compound & space group & system & method & remark & result \\
\hline
amorphous-phase In2O3 & - & In atom (bonded to 5 O; to 7 O without the defect; 2.38 Å from the defect) at interstitial H (charge -1; as a hydroxyl; nearest metals In at 2.4 Å, In at 2.5 Å, In at 2.6 Å, In at 2.8 Å and In at 3.1 Å) & HSE06 on r2SCAN geometries & such values missed their lab check, which had only other elements; a learned potential made the glass; the structure isn't a minimum in HSE06; metals trap two of the electrons, and in HSE06 such forms are almost never as stable as charge +1; includes a lasting rearrangement of the glass & ¹¹⁵In quadrupolar coupling constant C_Q -201 MHz \\
bare Ru(0001) & - & reaction [C2H3O2]* + Ru(tmm)(CO)3 → [C2H3O2]Ru(tmm)(CO)2* + CO (Ru(tmm)(CO)3 = tricarbonyl(trimethylenemethane)ruthenium) at a full inhibitor layer of acetic acid (bound by AcOH → C2H3O2* + ½ H2; 7.6 per nm²), 1.57 nm² cell & r2SCAN+rVV10 & not checked against measurements & ΔE_rxn (separated reactants → adsorbed products) 1.41 eV; reaction energy to the fully separated products, referenced to the separated reactants 1.54 eV \\
YB6 & Pm-3m & r2SCAN structure & HSE06 + Boltzmann transport with a constant mean free path & the same calculation in r2SCAN missed its lab check & normal Hall coefficient at 295 K (low field, negative for n-type conduction) -1.60 ×10⁻¹⁰ m³/C \\
CH2F2 on clean W(110) & - & undissociated, 0.88 molecules/nm² & r2SCAN+rVV10 & - & E_def,surf 0.02 eV; adsorbate strain energy (distortion/interaction analysis) 0.02 eV; interaction energy of the deformed adsorbate and surface -0.40 eV; nonlocal correlation contribution to the adsorption energy (dispersion) -0.22 eV; change in zero-point energy upon adsorption 0.02 eV; highest harmonic vibrational frequency of the adsorbate 3134 cm-1 \\
I scission step SiI2OC(CH3)(CHC(CH3)(O))* → SiIOC(CH3)(CHC(CH3)(O))* + I* on the Ni/Si termination of NiSi(111) & - & - & harmonic transition-state theory on rev-vdW-DF2 & this method missed its lab check on barriers; no saddle was found on the path & log10(kf/s⁻¹) at 200 °C 11.8; log10(kf/s⁻¹) at 300 °C 12.2; log10(kf/s⁻¹) at 400 °C 12.6; log10 of the backward rate constant in site⁻¹ s⁻¹ at 300 °C and unit coverages 8.1 \\
antipolar orthorhombic (Pbca) ZrO2 with Y on 12.5% of the cation sites and compensating vacancies on 3.12% of the O sites, with the dopants filling adjacent cation planes in turn, normal to the polar phase's b axis & - & no applied stress or strain, modeled with a Zr28Y4O62 cell & HSE06 on r2SCAN+rVV10 geometries & not checked against measurements & calculated band gap Eg (counting any defect levels) 5.3 eV \\
excess Na atom dissolved in OSG (SiCOH) with 1 methyl : 3 Si & - & charge state q = 0, lowest-energy site per supercell, averaged over supercells & PBEsol on r2SCAN geometries & not checked against measurements; the glass is a bond-switching model & heat of solution relative to bulk Na 0.86 eV; incorporation energy relative to an isolated Na atom -0.29 eV \\
pseudomorphic Pd on Ag(100) & - & - & RPBE & the same calculation in r2SCAN+rVV10 missed its lab check on wetting & average energy per atom to desorb the whole first monolayer as free atoms 2.82 eV; energy per atom for the first ML to go subsurface, under the outermost substrate layer -0.42 eV \\
atomic S adsorbed on bare cubic TaN(100), distorted & - & adsorbate surface density 0.65 × 10¹⁸ m⁻² & r2SCAN+rVV10 & the thin slab distorts; the surface is metastable, as it has a lower form & E_def,surf 1.80 eV; interaction energy of the deformed adsorbate and surface -6.90 eV; nonlocal correlation contribution to the adsorption energy (dispersion) -0.10 eV; change in zero-point energy upon adsorption 0.04 eV; highest harmonic vibrational frequency of the adsorbate 503 cm-1 \\
dried a-SiO2 with strained, exposed Si atoms and 1.4 free OH groups per nm² & - & Hf atom (bonded to 4 N, and to O of the surface) of intact adsorbed Hf(NEtMe)4, adsorbed at a surface density of 0.69 × 10¹⁴ per cm² & r2SCAN ΔSCF on r2SCAN+rVV10 geometries & not checked against measurements; one small patch, and a learned potential made the glass; the surface is metastable, as it has a lower form; at best metastable, as a reacted form is lower; less sure for a transition metal in a compound & Hf 4f7/2 BE shift (ref. Hf bound to 4 N in gaseous TEMAH) 1.44 eV; initial-state part of the Hf 4f7/2 shift (relative to Hf bonded to 4 N in gaseous Hf(NEtMe)4) 2.08 eV; final-state (screening) part of the Hf 4f7/2 shift (relative to Hf bonded to 4 N in gaseous Hf(NEtMe)4) -0.64 eV \\
B19 IrMo & Pmma, No. 51 & relaxed using the r2SCAN functional, b the shortest axis and c the longest & DFT (PBEsol) & - & vF (Fermi-surface average) 6.53 ×10⁵ m/s \\
Σ67 (337)[1-10] symmetric tilt grain boundary in rock-salt HfN & - & - & DFT (r2SCAN) & not checked against measurements; may depend on the cell's size & work of separation of the interface 2.80 J/m2 \\
amorphous Si3N4 film surface with NH2 and NH site densities of 4.3 and 4.3 nm⁻², respectively & - & reaction [C4H10N]H* + Ru(EtCp)2 → [C4H10N]Ru(EtCp)* + EtCpH (Ru(EtCp)2 = bis(ethylcyclopentadienyl)ruthenium) at a full inhibitor layer of butylamine (bound by BuNH2 → C4H11N*; 1.7 per nm²), less one molecule per cell,, cell footprint 1.16 nm², gas pressure set to 10 Pa & transition-state theory on rev-vdW-DF2//r2SCAN+rVV10 & not checked against measurements; from a constrained structure, not a true saddle; its edge-sharing tetrahedra may be unusually reactive; one patch of a glass that a learned potential made; the slab has a lower form; with estimated vibrations & log10 of the first-order rate constant for reaction of the adsorbed species, in s⁻¹, at 250 °C -32.0 \\
AlNi & Pm-3m, No. 221 & crystal surface cut parallel to the (5 5 -1) plane, unreconstructed vicinal with (110) terraces, next-to-lowest-energy edge termination in PBEsol with chemical potentials halfway between their limits, least coordinated site 7-coordinate Ni, 0.5 Al missing per repeat compared with bulk and terraces & LDA on rescaled PBEsol geometries & not checked against measurements & workfunction 4.9 eV \\
one H trapped in an O vacancy in amorphous Ga2O3 & - & - & HISS & a learned potential made the glass; not checked against measurements & site-to-site standard deviation of the minimum single-hop barrier from metal-bound H to a hydroxyl, q = +1 0.39 eV; standard deviation of the easiest single hop's barrier height over sites, for H hopping from metal to metal in charge state +1 0.64 eV \\
the gas-phase dissociative ionization e⁻ + AlMe2Cl → AlMeCl + CH3⁺ + 2 e⁻ & - & - & B2GP-PLYP-D3(BJ)//ωB97X-D3(BJ) & not checked against measurements & thermochemical threshold at 0 K 13.24 eV \\